| Crystal | Case | Functional | Remark | Mean reaction energy (from zero up to this coverage) [eV] |
|---|---|---|---|---|
| initially bare Nb(110), after adsorbing 1.1 N per nm² | reaction N(g) → N(surface), 0.92 nm² cell | rev-vdW-DF2//r2SCAN+rVV10 | r2SCAN+rVV10 missed its lab check | -8.03 |
| bare Ir(111) following oxygen adsorption, 23.6 × 10¹⁴ cm⁻² O added | reaction O(g) → O(surface), 0.76 nm² cell | RPBE//r2SCAN+rVV10 | r2SCAN+rVV10 missed its lab check; a rebuilt layer, which a real surface needn't reach; r2SCAN+rVV10's magnetism here may be an artefact | -3.52 |